Simulation summary

crystal	symmetry	method	result
Y<sub>2</sub>Ti<sub>2</sub>O<sub>5</sub>S<sub>2</sub>	No. 139	r²SCAN shifted to the HSE06 gap	calculated absorption threshold measured from the band-gap energy 0.84 eV; direct optical absorption onset E<sub>onset</sub> at 10 μm⁻¹ 3.60 eV; α at 589 nm (direct transitions only) 0.030 per μm; ideal solar cell efficiency η (thickness L = 0.5 μm, direct absorption) 5.6 %
Ag<sub>2</sub>ScAsSe<sub>4</sub>	No. 74	r²SCAN shifted to the HSE06 gap	calculated absorption threshold measured from the band-gap energy 0.89 eV; direct optical absorption onset E<sub>onset</sub> at 10 μm⁻¹ 1.67 eV; α at 589 nm (direct transitions only) 42 per μm; ideal solar cell efficiency η (thickness L = 0.5 μm, direct absorption) 3.7 %
monoclinic CaAgScTe3	#11	r²SCAN+rVV10 shifted to the HSE06 gap	calculated absorption threshold measured from the band-gap energy 0.45 eV; direct optical absorption onset E<sub>onset</sub> at 10 μm⁻¹ 2.27 eV; α at 589 nm (direct transitions only) 7.3 per μm; ideal solar cell efficiency η (thickness L = 0.5 μm, direct absorption) 19.6 %
Cs2NaVS4	P21/m	r²SCAN+rVV10 shifted to the HSE06 gap	calculated absorption threshold measured from the band-gap energy 0.07 eV; direct optical absorption onset E<sub>onset</sub> at 10 μm⁻¹ 2.88 eV; α at 589 nm (direct transitions only) 0.00 per μm; ideal solar cell efficiency η (thickness L = 0.5 μm, direct absorption) 8.5 %
CuIrS<sub>2</sub>	No. 11	r²SCAN shifted to the HSE06 gap	calculated absorption threshold measured from the band-gap energy 0.23 eV; direct optical absorption onset E<sub>onset</sub> at 10 μm⁻¹ 2.35 eV; α at 589 nm (direct transitions only) 0.00 per μm; ideal solar cell efficiency η (thickness L = 0.5 μm, direct absorption) 16.7 %
K<sub>2</sub>EuSiSe<sub>5</sub>	No. 14	r²SCAN+rVV10 shifted to the HSE06 gap	calculated absorption threshold measured from the band-gap energy 0.07 eV; direct optical absorption onset E<sub>onset</sub> at 10 μm⁻¹ 2.13 eV; α at 589 nm (direct transitions only) 7.9 per μm; ideal solar cell efficiency η (thickness L = 0.5 μm, direct absorption) 18.7 %
PdH<sub>6</sub>C<sub>4</sub>O<sub>4</sub>	No. 11	r²SCAN+rVV10 shifted to the HSE06 gap	calculated absorption threshold measured from the band-gap energy 2.15 eV; direct optical absorption onset E<sub>onset</sub> at 10 μm⁻¹ 5.63 eV; α at 589 nm (direct transitions only) 0.00 per μm; ideal solar cell efficiency η (thickness L = 0.5 μm, direct absorption) 0.1 %
K<sub>11</sub>Cd<sub>2</sub>Sb<sub>5</sub>	No. 2	r²SCAN+rVV10 shifted to the HSE06 gap	calculated absorption threshold measured from the band-gap energy 0.12 eV; direct optical absorption onset E<sub>onset</sub> at 10 μm⁻¹ 1.84 eV; α at 589 nm (direct transitions only) 15 per μm; ideal solar cell efficiency η (thickness L = 0.5 μm, direct absorption) 29.3 %
CaMgBiI	No. 166	r²SCAN shifted to the HSE06 gap+SOC	calculated absorption threshold measured from the band-gap energy 0.48 eV; direct optical absorption onset E<sub>onset</sub> at 10 μm⁻¹ 2.56 eV; α at 589 nm (direct transitions only) 4.4 per μm; ideal solar cell efficiency η (thickness L = 0.5 μm, direct absorption) 18.8 %
CsMnS<sub>2</sub>	No. 15	r²SCAN+rVV10 shifted to the HSE06 gap	calculated absorption threshold measured from the band-gap energy 0.21 eV; direct optical absorption onset E<sub>onset</sub> at 10 μm⁻¹ 3.07 eV; α at 589 nm (direct transitions only) 2.1 per μm; ideal solar cell efficiency η (thickness L = 0.5 μm, direct absorption) 26.2 %
V2Se9	C2/c	r²SCAN+rVV10 shifted to the HSE06 gap	calculated absorption threshold measured from the band-gap energy 0.18 eV; direct optical absorption onset E<sub>onset</sub> at 10 μm⁻¹ 2.25 eV; α at 589 nm (direct transitions only) 4.0 per μm; ideal solar cell efficiency η (thickness L = 0.5 μm, direct absorption) 23.4 %
LuBiTe3	R3m	r²SCAN+rVV10 shifted to the HSE06 gap	calculated absorption threshold measured from the band-gap energy 0.00 eV; direct optical absorption onset E<sub>onset</sub> at 10 μm⁻¹ 1.67 eV; α at 589 nm (direct transitions only) 27 per μm; ideal solar cell efficiency η (thickness L = 0.5 μm, direct absorption) 32.8 %
Fr<sub>2</sub>WF<sub>7</sub>	No. 15	r²SCAN+U shifted to the HSE06 gap	calculated absorption threshold measured from the band-gap energy 3.44 eV; direct optical absorption onset E<sub>onset</sub> at 10 μm⁻¹ 6.23 eV; α at 589 nm (direct transitions only) 0.00 per μm; ideal solar cell efficiency η (thickness L = 0.5 μm, direct absorption) 0.6 %
GdTlPo<sub>2</sub>	No. 166	r²SCAN+rVV10 shifted to the HSE06 gap	calculated absorption threshold measured from the band-gap energy 0.79 eV; direct optical absorption onset E<sub>onset</sub> at 10 μm⁻¹ 2.30 eV; α at 589 nm (direct transitions only) 7.3 per μm; ideal solar cell efficiency η (thickness L = 0.5 μm, direct absorption) 13.7 %
LuMnPO	No. 26	r²SCAN shifted to the HSE06 gap	calculated absorption threshold measured from the band-gap energy 0.05 eV; direct optical absorption onset E<sub>onset</sub> at 10 μm⁻¹ 2.04 eV; α at 589 nm (direct transitions only) 13 per μm; ideal solar cell efficiency η (thickness L = 0.5 μm, direct absorption) 8.7 %
Mn4FeO8	C2/m	r²SCAN+U shifted to the HSE06 gap	calculated absorption threshold measured from the band-gap energy 0.48 eV; direct optical absorption onset E<sub>onset</sub> at 10 μm⁻¹ 2.16 eV; α at 589 nm (direct transitions only) 6.4 per μm; ideal solar cell efficiency η (thickness L = 0.5 μm, direct absorption) 16.7 %
PdAsO4	C2/c	r²SCAN shifted to the HSE06 gap	calculated absorption threshold measured from the band-gap energy 0.00 eV; direct optical absorption onset E<sub>onset</sub> at 10 μm⁻¹ 1.69 eV; α at 589 nm (direct transitions only) 8.9 per μm; ideal solar cell efficiency η (thickness L = 0.5 μm, direct absorption) 30.1 %
AuAsAt	P-1	r²SCAN shifted to the HSE06 gap+SOC	calculated absorption threshold measured from the band-gap energy 0.35 eV; direct optical absorption onset E<sub>onset</sub> at 10 μm⁻¹ 1.39 eV; α at 589 nm (direct transitions only) 42 per μm; ideal solar cell efficiency η (thickness L = 0.5 μm, direct absorption) 17.6 %
Rb<sub>4</sub>VS<sub>4</sub>	No. 137	r²SCAN+rVV10 shifted to the HSE06 gap	calculated absorption threshold measured from the band-gap energy 0.07 eV; direct optical absorption onset E<sub>onset</sub> at 10 μm⁻¹ 2.85 eV; α at 589 nm (direct transitions only) 3.2 per μm; ideal solar cell efficiency η (thickness L = 0.5 μm, direct absorption) 9.6 %
Li<sub>2</sub>YScSe<sub>4</sub>	No. 10	r²SCAN shifted to the HSE06 gap	calculated absorption threshold measured from the band-gap energy 0.89 eV; direct optical absorption onset E<sub>onset</sub> at 10 μm⁻¹ 3.26 eV; α at 589 nm (direct transitions only) 0.00 per μm; ideal solar cell efficiency η (thickness L = 0.5 μm, direct absorption) 5.7 %
C<sub>20</sub>H<sub>10</sub>F<sub>10</sub>	No. 2	r²SCAN+rVV10 shifted to the HSE06 gap	calculated absorption threshold measured from the band-gap energy 0.01 eV; direct optical absorption onset E<sub>onset</sub> at 10 μm⁻¹ 2.39 eV; α at 589 nm (direct transitions only) 0.00 per μm; ideal solar cell efficiency η (thickness L = 0.5 μm, direct absorption) 12.8 %
Rb2PaPo3	C2/m	r²SCAN+rVV10 shifted to the HSE06 gap	calculated absorption threshold measured from the band-gap energy 0.53 eV; direct optical absorption onset E<sub>onset</sub> at 10 μm⁻¹ 3.50 eV; α at 589 nm (direct transitions only) 0.00 per μm; ideal solar cell efficiency η (thickness L = 0.5 μm, direct absorption) 3.9 %
LiIn<sub>5</sub>Cl<sub>6</sub>	No. 12	r²SCAN+rVV10 shifted to the HSE06 gap	calculated absorption threshold measured from the band-gap energy 0.89 eV; direct optical absorption onset E<sub>onset</sub> at 10 μm⁻¹ 2.16 eV; ideal solar cell efficiency η (thickness L = 0.5 μm, direct absorption) 13.2 %
ordered CaTe<sub>0.75</sub>Se<sub>0.25</sub>	No. 65	r²SCAN+rVV10 shifted to the HSE06 gap	calculated absorption threshold measured from the band-gap energy 1.01 eV; direct optical absorption onset E<sub>onset</sub> at 10 μm⁻¹ 3.48 eV; α at 589 nm (direct transitions only) 0.00 per μm; ideal solar cell efficiency η (thickness L = 0.5 μm, direct absorption) 2.3 %
SnGe<sub>2</sub>Br<sub>6</sub>	No. 164	r²SCAN+rVV10 shifted to the HSE06 gap	calculated absorption threshold measured from the band-gap energy 0.59 eV; direct optical absorption onset E<sub>onset</sub> at 10 μm⁻¹ 3.69 eV; α at 589 nm (direct transitions only) 0.00 per μm; ideal solar cell efficiency η (thickness L = 0.5 μm, direct absorption) 5.5 %
Na<sub>3</sub>Sc<sub>2</sub>NpSe<sub>6</sub>	No. 12	r²SCAN shifted to the HSE06 gap	calculated absorption threshold measured from the band-gap energy 0.11 eV; direct optical absorption onset E<sub>onset</sub> at 10 μm⁻¹ 2.17 eV; α at 589 nm (direct transitions only) 6.5 per μm; ideal solar cell efficiency η (thickness L = 0.5 μm, direct absorption) 23.8 %
RbPtPaTe<sub>3</sub>	No. 63	r²SCAN+rVV10 shifted to the HSE06 gap	calculated absorption threshold measured from the band-gap energy 0.24 eV; direct optical absorption onset E<sub>onset</sub> at 10 μm⁻¹ 1.69 eV; α at 589 nm (direct transitions only) 27 per μm; ideal solar cell efficiency η (thickness L = 0.5 μm, direct absorption) 25.5 %
CsHg2UI6	R-3	r²SCAN+U shifted to the HSE06 gap	calculated absorption threshold measured from the band-gap energy 0.02 eV; direct optical absorption onset E<sub>onset</sub> at 10 μm⁻¹ 1.92 eV; α at 589 nm (direct transitions only) 13 per μm; ideal solar cell efficiency η (thickness L = 0.5 μm, direct absorption) 28.1 %
Cs<sub>3</sub>NaNp<sub>2</sub>Se<sub>6</sub>	No. 12	r²SCAN+rVV10 shifted to the HSE06 gap	calculated absorption threshold measured from the band-gap energy 0.10 eV; direct optical absorption onset E<sub>onset</sub> at 10 μm⁻¹ 2.92 eV; α at 589 nm (direct transitions only) 0.00 per μm; ideal solar cell efficiency η (thickness L = 0.5 μm, direct absorption) 14.1 %
CuIn<sub>3</sub>P<sub>2</sub>S<sub>2</sub>	No. 115	r²SCAN shifted to the HSE06 gap	calculated absorption threshold measured from the band-gap energy 0.04 eV; direct optical absorption onset E<sub>onset</sub> at 10 μm⁻¹ 2.24 eV; α at 589 nm (direct transitions only) 5.9 per μm; ideal solar cell efficiency η (thickness L = 0.5 μm, direct absorption) 30.2 %
BaIr<sub>2</sub>P<sub>2</sub>	No. 154	r²SCAN shifted to the HSE06 gap	calculated absorption threshold measured from the band-gap energy 0.02 eV; direct optical absorption onset E<sub>onset</sub> at 10 μm⁻¹ 0.63 eV; α at 589 nm (direct transitions only) 58 per μm; ideal solar cell efficiency η (thickness L = 0.5 μm, direct absorption) 13.4 %
BaCu<sub>6</sub>Ge<sub>2</sub>S<sub>8</sub>	No. 57	r²SCAN shifted to the HSE06 gap	calculated absorption threshold measured from the band-gap energy 0.04 eV; direct optical absorption onset E<sub>onset</sub> at 10 μm⁻¹ 2.78 eV; α at 589 nm (direct transitions only) 0.46 per μm; ideal solar cell efficiency η (thickness L = 0.5 μm, direct absorption) 19.4 %